Calculated properties

- amorphous form of InGaZnO₄, Zn atom (with a share of the trapped electrons; neighbours O at 2.08, 2.08, 2.08 and 2.30 Å; nearest metal Zn at 2.53 Å; 1.79 Å from the defect) at an O vacancy holding one H (charge -1; as H on metal; the missing O was bonded to 3 In and 1 Zn; nearest metals Zn at 1.5 Å, Zn at 1.7 Å, Zn at 1.8 Å, Zn at 2.4 Å and Zn at 3.2 Å): HSE06 ΔSCF on r2SCAN geometries (remark: not checked against measurements; a learned potential made the glass; metals trap two of the electrons, and in HSE06 such forms are almost never as stable as charge +1; includes a lasting rearrangement of the glass; without the cell's charged background, about 0.2 eV higher per unit of positive charge) core-level Zn 2p binding-energy shift (relative to its element's mean in the defect-free film) -0.07 eV